- WAl₂ (space group P6₄22): r2SCAN meta-GGA width of the photon-energy interval showing hyperbolic behaviour 0.00 eV, C* (CIE L*C*h) 17, lightness in CIE L*a*b* colour space 72, red–green coordinate a* 5, CIE 1976 colour parameter b* 16, minimum plasma frequency over polarization directions 2.69 eV
- LiVO2 (space group C2/m), temperature: 300: Boltzmann equation in the hybrid HSE06 (remark: without scattering by spins) average lattice thermal conductivity at room temperature from the Boltzmann transport equation (HSE06) 9.62 W m⁻¹ K⁻¹, HSE06-BTE phonon thermal conductivity at room temperature, minimised over all directions 5.13 W m⁻¹ K⁻¹, κ_L anisotropy (max/min) at room temperature from the HSE06 phonon BTE 2.39
- ScNb₃O₆ (space group P6₃/mcm): r2SCANh formation enthalpy -2.98 eV per atom
- ZrVSn (space group I4/mmm): r2SCAN meta-GGA maximum local moment m_max 1.88 μB, μ_0M 0.00 T, absolute value of the spin polarization at E_F 0.00 %, FM stabilisation energy against the most favourable competing order -191.5 meV per magnetic atom
- Ba₆Mg₁₂Bi₁₁Sb (space group P31m), (112̄1) surface plane: r2SCAN meta-GGA surface energy σ 0.51 J/m2
- MgSiN₂ (space group Pna2₁): r2SCAN meta-GGA mass density 3.13 g/cm³, E_compound − E_competing phases 18 meV/atom, atomisation energy per atom 5.34 eV per atom
- BeSnP2 (space group I-42d): DD-r2SCANH with spin-orbit coupling DD-r2SCANH minimum direct gap minus fundamental gap 0.17 eV
- K2Hg (space group Cmcm): r2SCAN meta-GGA V/N 54.3 Å³ per atom